Computed values

Q: What does HSE06 on r2SCAN geometries give for interstitial B at the Frank partial of vacancy type in Si (Fd-3m) (Burgers vector 1/3⟨111⟩, line along ⟨110⟩, fault plane (111), core structure: 5/7 ring, with every atom fourfold, one defect per 15.4 Å of line) (remark: the same calculation in r2SCAN missed its lab check)?
A: The defect–dislocation interaction energy at E<sub>F</sub> = E<sub>g</sub>/2 above the VBM, attraction counted as positive, charge -1 at the core and +1 in bulk is 2.24 eV, the segregation energy to the dislocation for charge state +1, sign chosen so that positive means attraction is 1.87 eV and the segregation energy to the dislocation for charge state -1, sign chosen so that positive means attraction is 2.88 eV.

Task: estimate the HSE06 on r2SCAN geometries result for S on P's site at the P core of the 30° Shockley partial in InP (F-43m) (Burgers vector 1/6⟨112⟩, line along ⟨110⟩, glide plane (111), core structure: glide set, with its core atoms paired along the line, one defect per 16.7 Å of line) (remark: the same calculation in r2SCAN missed its lab check in Si; includes the potential of a charged line, which depends on the cell).
Answer: segregation energy to the dislocation for charge state +1, sign chosen so that positive means attraction 0.03 eV

Task: estimate the r²SCAN result for B on Si's site at the C core of the Lomer edge dislocation in SiC (F-43m) (Burgers vector 1/2⟨110⟩, line along ⟨110⟩, glide plane (001), core structure: 5/7 ring, one defect per 12.3 Å of line) (remark: this method missed its lab check in Si; the crystal between the cell's cores is strongly sheared).
Answer: defect–dislocation interaction energy at E<sub>F</sub> = E<sub>g</sub>/2 above the VBM, attraction counted as positive, charge 0 at the core and -1 in bulk 1.08 eV, segregation energy to the dislocation for charge state +1, sign chosen so that positive means attraction 2.37 eV, segregation energy to the dislocation for charge state 0, sign chosen so that positive means attraction 1.81 eV and segregation energy to the dislocation for charge state -1, sign chosen so that positive means attraction 1.06 eV

Task: estimate the HSE06 on r2SCAN geometries result for interstitial Li at the As core of the Lomer edge dislocation in GaAs (F-43m) (Burgers vector 1/2⟨110⟩, line along ⟨110⟩, glide plane (001), core structure: 5/7 ring, one defect per 16.0 Å of line) (remark: the same calculation in r2SCAN missed its lab check in Si; may be much too strong, as the cell's other dislocations add to the shear; includes the potential of a charged line, which depends on the cell; the crystal between the cell's cores is strongly sheared).
Answer: defect–dislocation binding energy at E<sub>F</sub> = E<sub>V</sub> + 0.28 eV, positive for attraction -0.02 eV and defect–dislocation binding energy at E<sub>F</sub> = E<sub>V</sub> + 0.69 eV, positive for attraction -0.02 eV

Q: What does r²SCAN give for In on B's site at the B core of the 30° Shockley partial in BAs (F-43m) (Burgers vector 1/6⟨112⟩, line along ⟨110⟩, glide plane (111), core structure: glide set, with its core atoms paired along the line, one defect per 13.5 Å of line) (remark: this method missed its lab check in Si)?
A: The defect–dislocation binding energy at E<sub>F</sub> = E<sub>V</sub> + 0.11 eV, positive for attraction is 1.13 eV and the defect–dislocation binding energy at E<sub>F</sub> = E<sub>V</sub> + 0.7 eV, positive for attraction is 1.13 eV.

Task: estimate the r²SCAN result for interstitial Mg at the threading edge (a-type) dislocation in GaN (P6<sub>3</sub>mc) (Burgers vector 1/3⟨11-20⟩, line along [0001], glide plane (1-100), core structure: 8 ring, one defect per 10.4 Å of line) (remark: this method missed its lab check in Si; the clean core has a lower form, which was corrected for; the core shifts or is rebuilt, so it depends on the defects' spacing).
Answer: defect–dislocation binding energy at E<sub>F</sub> = E<sub>V</sub> + 2.03 eV, positive for attraction 6.41 eV

Q: What does r²SCAN give for C on Sb's site at the Al core of the 30° Shockley partial in AlSb (F-43m) (Burgers vector 1/6⟨112⟩, line along ⟨110⟩, glide plane (111), core structure: glide set, with its core atoms paired along the line, one defect per 17.5 Å of line) (remark: this method missed its lab check in Si; includes the potential of a charged line, which depends on the cell)?
A: The defect–dislocation binding energy at E<sub>F</sub> = E<sub>V</sub> + 0.14 eV, positive for attraction is 1.02 eV and the defect–dislocation binding energy at E<sub>F</sub> = E<sub>V</sub> + 1 eV, positive for attraction is 0.31 eV.

Task: estimate the HSE06 on r2SCAN geometries result for interstitial Ge at the 90° Shockley partial in Ge (Fd-3m) (Burgers vector 1/6⟨112⟩, line along ⟨110⟩, glide plane (111), core structure: glide set, with the single-period reconstruction, one defect per 16.1 Å of line) (remark: the same calculation in r2SCAN missed its lab check in Si; may include the metastable core's own relaxation; an electronic state is unsure).
Answer: segregation energy to the dislocation for charge state 0, sign chosen so that positive means attraction 2.26 eV

Task: estimate the RPBE on PBEsol geometries result for Ga on Ta's site at the ⟨100⟩ edge dislocation in Ta (Im-3m) (b = ⟨100⟩, ξ ∥ ⟨011⟩, (011) glide plane, defect repeated periodically every 9.3 Å along the line) (remark: the same calculation in r2SCAN missed its lab check).
Answer: dislocation binding energy E<sub>b</sub> (E<sub>b</sub> > 0 means attraction) 1.41 eV

Q: What does r²SCAN give for Si on P's site at the Ga core of the 30° Shockley partial in GaP (F-43m) (Burgers vector 1/6⟨112⟩, line along ⟨110⟩, glide plane (111), core structure: glide set, with its core atoms paired along the line, one defect per 15.4 Å of line) (remark: this method missed its lab check in Si; includes the potential of a charged line, which depends on the cell)?
A: The segregation energy to the dislocation for charge state -1, sign chosen so that positive means attraction is 0.14 eV.